Simulation summary

ErSi/β-Ga2O3 (100) stack / r2SCAN with HSE06 band edges (remark: this method failed its lab check; 4f levels left out) / electron Schottky barrier: 0.11 eV / hole Schottky barrier: 4.08 eV
Pnma PtGe(001) on Pnma SrZrO3(010) / r2SCAN+rVV10 with HSE06 band edges (remark: this method failed a lab check: a barrier's change between two metals on one substrate) / electron Schottky barrier: 1.60 eV / hole Schottky barrier: 3.70 eV
Cu2ZnSnS4 (100) contacted by NiGe (001) / r2SCAN+rVV10 with HSE06 band edges (remark: this method failed a lab check: a barrier's change between two metals on one substrate) / electron Schottky barrier: 0.56 eV / hole Schottky barrier: 0.77 eV
ScSi on ZnTe(110) / r2SCAN with HSE06 band edges (remark: this method failed a lab check: a barrier's change between two contacts on one III–V crystal; this method failed a lab check: a barrier's change between two nitrides or other such compounds on Si or Ge) / electron Schottky barrier: 0.83 eV / hole Schottky barrier: 1.13 eV
cubic C (100) contacted by NbAs (001) / r2SCAN+rVV10 with HSE06 band edges (remark: this method failed a lab check: a barrier's change between two metals on one substrate) / electron Schottky barrier: 4.08 eV / hole Schottky barrier: 1.22 eV
P21/c Pd7Se2(001) on I-42d AgAlSe2(101) / r2SCAN+rVV10 with HSE06 band edges (remark: this method failed a lab check: a barrier's change between two metals on one substrate) / electron Schottky barrier: 1.17 eV / hole Schottky barrier: 1.14 eV
hexagonal GaN (10-10) contacted by LaMg2 (111) / r2SCAN+rVV10 with HSE06 band edges (remark: this method failed a lab check: a barrier's change between two metals on one substrate) / electron Schottky barrier: 0.71 eV / hole Schottky barrier: 2.49 eV
BeSiN2 (010) contacted by LuRh2 (111) / r2SCAN+rVV10 with HSE06 band edges (remark: this method failed a lab check: a barrier's change between two metals on one substrate) / electron Schottky barrier: 2.98 eV / hole Schottky barrier: 3.52 eV
TiSi/InP (110) stack / r2SCAN with HSE06 band edges (remark: this method failed a lab check: a barrier's change between two contacts on one III–V crystal; this method failed a lab check: a barrier's change between two nitrides or other such compounds on Si or Ge) / electron Schottky barrier: 0.21 eV / hole Schottky barrier: 1.13 eV
TiCu/β-Ga2O3 (010) stack / r2SCAN with HSE06 band edges (remark: this method failed its lab check) / electron Schottky barrier: 0.35 eV / hole Schottky barrier: 3.84 eV
Pm-3m TiIr3(100) on Pnma MoO3(100) / r2SCAN+rVV10 with HSE06 band edges (remark: this method failed a lab check: a barrier's change between two metals on one substrate) / electron Schottky barrier: 0.27 eV / hole Schottky barrier: 2.93 eV
Cmcm YSi(111) on F-43m CdTe(110) / r2SCAN+rVV10 with HSE06 band edges (remark: this method failed a lab check: a barrier's change between two metals on one substrate) / electron Schottky barrier: 0.24 eV / hole Schottky barrier: 1.05 eV